DFT results

Ti6In2N, (111) film, about 10 Å thick (on the ordered crystal's own axes), with Al for the outermost In
functional: r2SCAN
magnetization M: 0.43 μB per atom

AlNdSi2 (P-3m1)
functional: PBEsol
magnetization M: 0.85 μB per atom

NiFe2Te2 (Ibam), 2D slab, 1-layer slab
functional: r²SCAN+rVV10
magnetization M: 1.41 μB per atom

Co3WTi2Ge3(0 1 0) surface (Amm2), 15.7 Å slab
functional: r2SCAN
magnetization M: 0.29 μB per atom